{"compound": "pristine W(110)", "system": "surface W atom (bonded to 10 W, and to C of the adsorbate; level with the adsorbate-free surface's top heavy atom) beside intact adsorbed imidazole, coverage 0.88 per nm²", "method": "RPBE ΔSCF on r2SCAN+rVV10 geometries", "remark": "its lab check passed, but had no case like this", "W 4f7/2 BE (vs. E_F, one-point calibration to experiment) [eV]": 31.14, "ΔE_B(W 4f7/2) relative to the substrate line [eV]": -0.25}
{"compound": "aqueous half-reaction [Cr(OH)(H2O)5]²⁺ + H⁺ + e⁻ ⇌ [Cr(H2O)6]²⁺", "method": "LC-ωPBE-D3(BJ)/SMD//B3LYP-D4 with no outer waters", "remark": "the same calculation in ωB97M-V/SMD missed its lab check; the method's mean absolute error on like measurements is 0.44 V", "standard redox potential (vs. SHE) [V]": 0.28}